Formula & Space group & Functional & Free-carrier plasma frequency ω$_{p}$ [eV] \\
\hline
NdMgNi4 & F-43m & r2SCAN, from the optical spectrum & 3.34 \\
MgSb$_{3}$O$_{6}$ & R-3 & r2SCAN+rVV10, from the optical spectrum & 1.01 \\
InSn3Bi & P21/m & r2SCAN+rVV10, from the optical spectrum & 5.70 \\
PdMg$_{3}$ & P6$_{3}$/mmc & r2SCAN, from the optical spectrum & 6.83 \\
WAs$_{2}$ (tungsten diarsenide) & C2/m & r2SCAN, from the optical spectrum & 3.08 \\
SnTiSb & Fddd & r2SCAN, from the optical spectrum & 3.27 \\
HfSb & Cmcm & r2SCAN, from the optical spectrum & 2.28 \\
PdNbTi$_{2}$ & P4/mmm & r2SCAN+rVV10, from the optical spectrum & 5.11 \\
Nb$_{3}$TaTe$_{8}$ & P2/m & r2SCAN, from the optical spectrum & 2.18 \\
Ir$_{7}$Mg & Fm-3m & r2SCAN, from the optical spectrum & 7.49 \\
GaPr$_{2}$ & Pnma & r2SCAN, from the optical spectrum & 2.33 \\
AlCo$_{2}$ & P-3m1 & r2SCAN, from the optical spectrum & 5.82 \\